DFT results

When orthorhombic distrontium silicide (biaxial ε_∥ = -0.75%, (010) plane) is calculated with PET-MAD-S 1.6 (machine-learned potential), the E(ε) − E(0) is 0.702 meV per atom and the half-trace of the in-plane stress tensor (compression negative) is -0.442 GPa.
When Mn3FeP4 in Pm, monoclinic (biaxial ε_∥ = -0.75%, (010) plane) is calculated with MACE-MPA-0 (machine-learned potential), the E(ε) − E(0) is 1.871 meV per atom and the half-trace of the in-plane stress tensor (compression negative) is -3.515 GPa.
When YFe5 in P6/mmm, hexagonal (biaxial ε_∥ = -2%, (0001) plane) is calculated with SevenNet-0 (machine-learned potential), the E(ε) − E(0) is 5.873 meV per atom and the half-trace of the in-plane stress tensor (compression negative) is -3.337 GPa.
When NaAg2Br2I in P3m1 (+3% biaxial strain in the (11-20) plane) is calculated with DFT (PBEsol), the E(ε) − E(0) is 4.986 meV per atom and the half-trace of the in-plane stress tensor (compression negative) is 1.004 GPa.